ordered AlAs₀.₄P₀.₆ (space group R3m), under biaxial strain of -1.5% in the (0001) plane by hybrid DFT (HSE06) → calculated bandgap 1.8 eV
TaMnPt₂ intermetallic (space group Fmmm) by DFT (PBEsol) → magnetic moment 0.7 μ_B/atom
Pt10SiGe (space group P-1) by N12 (remark: doubtful: it relaxed to a cell whose proportions differ from the given one's by over 8%) → E_f -0.3 eV per atom
Tl3In2Cl2Br3 (space group Cm), -2.4% biaxial strain in the (001) plane by DFT (r2SCAN) → average volume per atom 35 Å^3/atom
sodium silver bromide (NaAgBr₆) (space group R3̄) by DFT (r2SCAN) → calculated bandgap 0.0 eV
sodium scandium sulfide (NaScS₂) (space group P3̄m1) by TASK → hole effective mass (harmonic mean over directions) 0.562 mₑ
LaZnSn₂ intermetallic (space group P4/nmm) by optB88-vdW+U → density of electronic states g(E) within roughly 0.2 eV on either side of the Fermi level 0.458 states/eV per atom
K3Ag3P2 (space group R-3m) by DFT (PBEsol) → effective mass of electrons 0.28 mₑ
K₂PI₅ (space group I4mm) by SevenNet-l3i5 (machine-learned potential) (remark: without LO-TO splitting) → highest-frequency Γ mode without LO–TO splitting 327 cm⁻¹
LaPt2Au (space group P4/mmm) by DFT (r2SCAN) → frequency of the lowest Γ-point optical mode (negative values denote imaginary frequencies) 70.36 cm⁻¹
TiTaMoAl intermetallic (space group F4̄3m) by DFT (PBEsol) → average volume per atom 16 Å^3/atom
lithium gold telluride (LiAuTe) (space group F4̄3m) by WC → density of electronic states g(E) within roughly 0.2 eV on either side of the Fermi level 0.062 states/eV per atom
strontium chromium fluoride (SrCrF₆) (space group R3̄) by DFT (PBEsol) (remark: doubtful: it relaxed to a cell whose proportions differ from the given one's by over 8%) → E_f -3.0 eV per atom
indium gallium aluminum nitride (InGaAl₂N₄) (space group Cm) by DFT (r2SCAN) → average volume per atom 12 Å^3/atom
B₃P₂Sb (space group P3m1) by DFT (r2SCAN) (remark: without LO-TO splitting) → highest-frequency Γ mode without LO–TO splitting 801 cm⁻¹
K₃Na₆As₂P (space group Immm), under biaxial strain of -3% in the (010) plane by PET-OMat-S (machine-learned potential) → strain energy E_s 5.471 meV atom⁻¹, ⟨σ_∥⟩ (tension positive) -1.198 GPa
calcium bismuth zirconium oxide (CaBi₂ZrO₆) (space group R3), under 1.5 GPa by r2SCAN+D3(BJ) → static ε_r 38
LaYPt₂ intermetallic (space group Amm2) by r2SCAN+SOC → E_f -1.3 eV per atom
In₂AlP₂Bi (space group P3̄m1) by PBEsol+D3 (remark: doubtful: it includes the strain energy of another functional's geometry) → E_f -0.1 eV per atom
Na₂Mg₂AsBi (space group P4mm) by hybrid DFT (HSE06) → calculated bandgap 0.8 eV
yttrium gallium aluminum nitride (YGaAl₃N₅) (space group Imm2), under biaxial strain of +1% in the (100) plane by DFT (PBEsol) → average volume per atom 12 Å^3/atom
calcium zinc oxide (CaZn₃O₄) (space group Pm3̄m) by DFT (LDA) → average volume per atom 10 Å^3/atom
Ti₄RhPd intermetallic (space group P4/mmm) by DFT (r2SCAN) → average volume per atom 16 Å^3/atom
GeSiCSn (space group P3m1) by hybrid DFT (HSE06) → average volume per atom 18 Å^3/atom